| Formula | Space group | Method | Volume per atom [A^3/atom] |
|---|---|---|---|
| ZrSc4N5 | I4/m, #87 | r2SCAN | 11.5 |